According to RPBE on rescaled PBEsol geometries, (0001) cleavage with As replacing Co atoms at the fracture plane in Co [P6$_{3}$/mmc] (As coverage 4.78 atoms nm⁻² or 1 per 4 primitive 1×1 cells, no net cell charge, cleavage through a 1.98 Å interlayer gap) (remark: the same calculation in PBEsol missed its lab check) has a change in relaxed ideal work of fracture per As atom (energy at the new surface minus that in the bulk, negative if embrittling) of -1.37 eV and a relative shift of the relaxed separation work from the pure-crystal value of -26.4 %.